amorphous SiO2 with 4.1 OH per nm², reaction (O)2BCl* + H2O → (O)2B(OH)* + HCl (co-reactant's ligand exchange; following O-H* + BCl3 → O-BCl2* + HCl and then O-H* + O-BCl2* → (O)2BCl* + HCl; the grafted B is bonded to two O of the surface), 1.45 nm² cell by r²SCAN+rVV10 (remark: this method missed its lab check on barriers; one patch of a glass that a learned potential made) → E(TS) − E(adsorbed reactants) 0.39 eV, ΔE‡ relative to separated reactants -0.14 eV, back-reaction barrier from the surface-bound products 0.65 eV, effective barrier with desorption included (largest climb from any state to a later one along the reaction path) 0.39 eV
F-terminated Ge(111) with one F per top-layer Ge atom, etch step Cl2(g) → Cl (on a further Ge) + Cl (on a further Ge), with the surface's Ge-Ge and Ge-Ge parted, and Ge-F formed (the first reaction of Cl2 near the Ge-Ge back bond of (*Ge)GeF3; once the site has reacted with 2 F2), lateral cell area of 1.25 nm² by rev-vdW-DF2//r²SCAN+rVV10 (remark: r2SCAN+rVV10 missed its lab check on barriers; an adsorbed atom starts beneath the surface; another bond may react more easily) → forward activation barrier starting from the adsorbed reactant 0.65 eV, energy of the transition state relative to the isolated reactants 0.48 eV, overall barrier (largest rise from any state to a later one) 0.65 eV
Si(111) surface with each topmost Si atom bonded to one Br atom, etch step (*Si)3SiBr + HCl(g) → (*Si)2SiBrCl + *SiH (HCl breaking the Si-Si back bond), periodic slab with a lateral area of 1.15 nm² by rev-vdW-DF2//r²SCAN+rVV10 (remark: r2SCAN+rVV10 missed its lab check on barriers) → E(TS) − E(adsorbed reactants) 3.42 eV, E(TS) − E(separated reactants) 3.24 eV, reverse activation energy 1.37 eV, overall energy barrier (largest rise from any state to a later one) 3.42 eV